DFT results

C4H8N12S6 [P2_1/c, no. 14] by HSEsol+SOC => computed smallest direct gap 1.141 eV